First-principles data

amorphous InGaZnO4 of low density (5.24 g/cm³), O atom (bonded to 3 In at 2.07 to 2.15 Å), defect-free, quenched sample 6; HSE06 on r²SCAN geometries (remark: such values missed their lab check; a learned potential made the glass); quadrupole coupling C_Q of ¹⁷O: 4.97 MHz